Simulation summary

| Compound | Space group | Theory | Result |
|---|---|---|---|
| rhombohedral ScMgH4 | #166 | DFT-r2SCAN | minimum plasma frequency over all directions 2.76 eV; ωp (maximum over directions) 4.30 eV; root-mean-square band velocity at EF 4.90 10⁵ m/s; resistivity–mean free path product 17.1 10⁻¹⁶ Ω m²; resistivity × electron MFP, best axis 14.0 10⁻¹⁶ Ω m²; worst-axis ρλ product 31.2 10⁻¹⁶ Ω m² |
| Cs3Rh6Bi2As4 | I4/mmm | DFT-r2SCAN | minimum plasma frequency over all directions 0.92 eV; ωp (maximum over directions) 3.64 eV; resistivity–mean free path product 30.4 10⁻¹⁶ Ω m²; resistivity × electron MFP, best axis 21.0 10⁻¹⁶ Ω m²; worst-axis ρλ product 301.1 10⁻¹⁶ Ω m²; root-mean-square band velocity at EF 5.48 10⁵ m/s |
| orthorhombic Th3In5 | #63 | DFT-PBE | minimum plasma frequency over all directions 2.35 eV; ωp (maximum over directions) 2.54 eV; root-mean-square band velocity at EF 3.35 10⁵ m/s; resistivity–mean free path product 29.8 10⁻¹⁶ Ω m²; resistivity × electron MFP, best axis 27.0 10⁻¹⁶ Ω m²; worst-axis ρλ product 32.3 10⁻¹⁶ Ω m² |
| tetragonal ScNi4As2 | #136 | DFT-PBE | minimum plasma frequency over all directions 2.23 eV; ωp (maximum over directions) 3.62 eV; root-mean-square band velocity at EF 2.60 10⁵ m/s; resistivity–mean free path product 18.3 10⁻¹⁶ Ω m²; resistivity × electron MFP, best axis 11.0 10⁻¹⁶ Ω m²; worst-axis ρλ product 27.5 10⁻¹⁶ Ω m² |
| orthorhombic NaTh2S6 | #25 | r2SCAN+rVV10 | minimum plasma frequency over all directions 0.01 eV; ωp (maximum over directions) 4.67 eV; root-mean-square band velocity at EF 11.78 10⁵ m/s; resistivity–mean free path product 80.3 10⁻¹⁶ Ω m²; resistivity × electron MFP, best axis 26.8 10⁻¹⁶ Ω m²; current spin polarization (I_maj − I_min)/(I_maj + I_min) 0.0 % |
| cubic BaBi3 | #221 | r2SCAN+rVV10 | minimum plasma frequency over all directions 6.40 eV; ωp (maximum over directions) 6.40 eV; root-mean-square band velocity at EF 10.12 10⁵ m/s; resistivity–mean free path product 13.1 10⁻¹⁶ Ω m²; resistivity × electron MFP, best axis 13.1 10⁻¹⁶ Ω m²; worst-axis ρλ product 13.1 10⁻¹⁶ Ω m² |
| trigonal BaCaCu2P2 | #164 | DFT-r2SCAN | minimum plasma frequency over all directions 0.66 eV; ωp (maximum over directions) 1.73 eV; root-mean-square band velocity at EF 3.15 10⁵ m/s; resistivity–mean free path product 85.0 10⁻¹⁶ Ω m²; resistivity × electron MFP, best axis 62.6 10⁻¹⁶ Ω m²; worst-axis ρλ product 297.5 10⁻¹⁶ Ω m² |
| hexagonal ZrNbTlC | #187 | DFT-r2SCAN | minimum plasma frequency over all directions 2.30 eV; ωp (maximum over directions) 3.06 eV; root-mean-square band velocity at EF 4.10 10⁵ m/s; resistivity–mean free path product 27.9 10⁻¹⁶ Ω m²; resistivity × electron MFP, best axis 23.9 10⁻¹⁶ Ω m²; worst-axis ρλ product 42.1 10⁻¹⁶ Ω m² |
| trigonal La3P2I | #164 | r2SCAN+rVV10 | minimum plasma frequency over all directions 1.50 eV; ωp (maximum over directions) 3.31 eV; root-mean-square band velocity at EF 4.39 10⁵ m/s; resistivity–mean free path product 28.6 10⁻¹⁶ Ω m²; resistivity × electron MFP, best axis 21.6 10⁻¹⁶ Ω m²; worst-axis ρλ product 79.4 10⁻¹⁶ Ω m² |
| orthorhombic LaCu4PO | #63 | DFT-PBEsol | minimum plasma frequency over all directions 0.39 eV; ωp (maximum over directions) 4.70 eV; root-mean-square band velocity at EF 5.41 10⁵ m/s; resistivity–mean free path product 23.8 10⁻¹⁶ Ω m²; resistivity × electron MFP, best axis 13.9 10⁻¹⁶ Ω m²; worst-axis ρλ product 880.2 10⁻¹⁶ Ω m² |
| orthorhombic NaAgAl | #63 | DFT-r2SCAN | minimum plasma frequency over all directions 3.10 eV; ωp (maximum over directions) 6.81 eV; root-mean-square band velocity at EF 10.04 10⁵ m/s; resistivity–mean free path product 16.3 10⁻¹⁶ Ω m²; resistivity × electron MFP, best axis 11.2 10⁻¹⁶ Ω m²; worst-axis ρλ product 47.0 10⁻¹⁶ Ω m² |
| tetragonal NbNi2Si2 | #139 | DFT-PBE | minimum plasma frequency over all directions 3.18 eV; ωp (maximum over directions) 4.20 eV; root-mean-square band velocity at EF 3.37 10⁵ m/s; resistivity–mean free path product 14.0 10⁻¹⁶ Ω m²; resistivity × electron MFP, best axis 11.3 10⁻¹⁶ Ω m²; worst-axis ρλ product 15.9 10⁻¹⁶ Ω m² |
| hexagonal ZrNiGa | #189 | DFT-r2SCAN | minimum plasma frequency over all directions 0.89 eV; ωp (maximum over directions) 4.80 eV; root-mean-square band velocity at EF 4.15 10⁵ m/s; resistivity–mean free path product 25.2 10⁻¹⁶ Ω m²; resistivity × electron MFP, best axis 9.1 10⁻¹⁶ Ω m²; worst-axis ρλ product 228.7 10⁻¹⁶ Ω m² |
| rhombohedral LaThP2 | #166 | DFT-r2SCAN | minimum plasma frequency over all directions 4.13 eV; ωp (maximum over directions) 4.54 eV; root-mean-square band velocity at EF 6.97 10⁵ m/s; resistivity–mean free path product 19.3 10⁻¹⁶ Ω m²; resistivity × electron MFP, best axis 17.6 10⁻¹⁶ Ω m²; worst-axis ρλ product 20.3 10⁻¹⁶ Ω m² |
| CaAl2Si2 | P-3m1 | DFT-r2SCAN | minimum plasma frequency over all directions 0.91 eV; ωp (maximum over directions) 1.51 eV; root-mean-square band velocity at EF 3.92 10⁵ m/s; resistivity–mean free path product 113.8 10⁻¹⁶ Ω m²; resistivity × electron MFP, best axis 93.1 10⁻¹⁶ Ω m²; worst-axis ρλ product 205.1 10⁻¹⁶ Ω m² |
| hexagonal GeNb3Se3 | #176 | DFT-PBEsol | minimum plasma frequency over all directions 1.40 eV; ωp (maximum over directions) 2.44 eV; root-mean-square band velocity at EF 2.76 10⁵ m/s; resistivity–mean free path product 43.7 10⁻¹⁶ Ω m²; resistivity × electron MFP, best axis 26.0 10⁻¹⁶ Ω m²; worst-axis ρλ product 66.1 10⁻¹⁶ Ω m² |